formula & symmetry & system & functional & remark & result \\
\hline
CoPt4Fe3 & I4/mmm & - & r²SCAN & not the ground state & electronic density of states near the Fermi level (within about 0.4 eV) 0.579 states/eV per atom; spin polarization near the Fermi level -35.45 %; G$_{Hill}$ 89.17 GPa; Young's modulus (Voigt–Reuss–Hill average) 235.1 GPa; maximum phonon frequency at Γ (simulation cell) 264.4 1/cm; largest atomic spin magnetic moment 3.415 Bohr magnetons \\
NiZn2O4 & Imma & - & MS-PBEl & doubtful: the average over energy may be far from the value at the Fermi level itself, and can even change the other way & electronic density of states near the Fermi level (within about 0.4 eV) 0.319 states/eV per atom \\
Nb10Pb7 & P-31m & - & HSE & - & electronic density of states near the Fermi level (within about 0.4 eV) 0.478 states/eV per atom; G$_{Hill}$ 49.67 GPa; Young's modulus (Voigt–Reuss–Hill average) 130.7 GPa; elastic stiffness constant C$_{11}$ 193.8 GPa; elastic stiffness constant C$_{12}$ 108.2 GPa; elastic stiffness constant C$_{13}$ 79.58 GPa \\
LuNi$_2$Ge$_2$ & I4/mmm & lattice fixed to that of UNi$_2$Ge$_2$ & rVV10 & - & electronic density of states near the Fermi level (within about 0.4 eV) 0.670 states/eV per atom \\
CrInTe$_4$ & P2/m & lattice fixed to that of CrAuTe$_4$ & GGA-PBEsol & - & electronic density of states near the Fermi level (within about 0.4 eV) 0.604 states/eV per atom; largest atomic spin magnetic moment 2.728 Bohr magnetons \\
HfBi$_2$ & Pnma & - & TPSS & - & electronic density of states near the Fermi level (within about 0.4 eV) 0.336 states/eV per atom \\
HfSnPt$_2$S$_8$ & P2/m & (001) biaxial strain, ε$_∥$ = +2%, ε$_⊥$ = 0 & TM & - & electronic density of states near the Fermi level (within about 0.4 eV) 0.222 states/eV per atom \\
Rh$_4$AuMg$_3$ & I4$_1$/amd & - & GGA-PBEsol & - & electronic density of states near the Fermi level (within about 0.4 eV) 0.849 states/eV per atom \\
HfFe$_4$Al$_8$ & I4/mmm & pressurized to 2.5 GPa & r²SCAN & - & electronic density of states near the Fermi level (within about 0.4 eV) 0.424 states/eV per atom; spin polarization near the Fermi level -23.55 %; largest atomic spin magnetic moment 1.792 Bohr magnetons \\
TaFeTe$_2$ & P3m1 & parallel spins & LDA & - & electronic density of states near the Fermi level (within about 0.4 eV) 0.720 states/eV per atom; spin polarization near the Fermi level -30.41 %; largest atomic spin magnetic moment 0.662 Bohr magnetons \\
Heusler GdAg$_2$In & - & - & GGA-PBEsol & - & electronic density of states near the Fermi level (within about 0.4 eV) 0.667 states/eV per atom; spin polarization near the Fermi level -46.31 %; largest atomic spin magnetic moment 7.022 Bohr magnetons \\
Ca$_2$CoNi$_3$ & C2/m & uniaxial [010] strain of +2.4% & GGA-PBEsol & - & electronic density of states near the Fermi level (within about 0.4 eV) 1.051 states/eV per atom; largest atomic spin magnetic moment 1.052 Bohr magnetons; strain energy 3.134 meV/atom; stress along the uniaxial loading direction (positive for tension) 2.852 GPa \\